Computed values

Calculations on ZrO2: monoclinic ZrO2 with 3 O removed, in charge state +1, structure 75a8e4 with PBEsol yield an energy relative to the starting structure of 0.53 eV.

Calculations on rhombohedral ThZnAsN [R-3m] with DD-r2SCANH with spin-orbit coupling yield a calculated band-gap energy of 1.37 eV.

Calculations on tetragonal Gd3Ni2B2N3 [I4/mmm] with DFT (r2SCAN) yield a ρ_calc of 8.73 g/cm^3, a formation energy with respect to competing phases of -3 meV atom⁻¹, a cohesive energy of the solid of 6.09 eV/atom and a total DOS at the Fermi energy of 0.28 per eV per atom.

With r2SCAN (Freysoldt), we obtain for a four-coordinate vacancy with one Sc neighbor in the polar phase of HfO2 at a relative chemical potential Δμ(O) of −3 eV (remark: Fermi level 2 eV below the conduction edge) a defect formation energy of 2.82 eV.